DFT results

crystal & space group & case & method & remark & N(E) within ~0.2 eV of E$_{F}$ [states/eV per atom] \\
\hline
(11$\bar{2}$0)-oriented trigonal AuInSb surface & P3m1 & thickness t = 8.1 Å & r²SCAN+SOC & - & 0.489 \\
(001)-oriented orthorhombic TiMoSi surface & Pnma & thickness t = 8.0 Å & r²SCAN & - & 0.575 \\
(110)-oriented tetragonal IrRhNi$_{2}$Al$_{4}$ surface & P4/mmm & thickness t = 6.2 Å & LDA & doubtful & 0.491 \\
(100)-oriented tetragonal Ag$_{2}$CuSnTe$_{4}$ surface & I$\bar{4}$2m & thickness t = 6.1 Å & PBEsol & - & 0.585 \\